Computed values

1. Mg2ZnO3 (space group P3m1), P3m1 order with 33% unlike pairs: LDA ΔEf -2.57 eV per atom
2. Ge3SiO8 (space group Pmmm): r2SCAN volume per atom 9.0 Å3/atom
3. AlP (space group P6_3mc, No. 186), on the lattice of AlAs: RPBE+D3 min. optical phonon freq. at Γ (imag. as negative) 116.5 1/cm
4. wurtzite InSb: MACE-MPA-0+D3(BJ) (machine-learned potential) min. optical phonon freq. at Γ (imag. as negative) 32.20 1/cm
5. ordered Bi2PTe2.5Se0.5 (space group P3m1, No. 156), +2% biaxial strain in the (10-10) plane: optB88-vdW volume per atom 32.0 Å3/atom
6. VSnTe4 (space group P3m1, No. 156): rVV10 DOS within ~0.2 eV of EF 0.760 states/eV per atom, DOS spin polarization near EF 51.79 %, highest spin magnetic moment among all atomic sites 1.613 μB
7. SnWTe8 (space group P422, No. 89): optB88-vdW min. optical phonon freq. at Γ (imag. as negative) 12.50 1/cm
8. Tm2Fe2CoPb5 (space group Ibam, No. 72): PBE length of lattice vector a 10.33 Å, b-axis lattice constant 13.51 Å, c-axis length 6.532 Å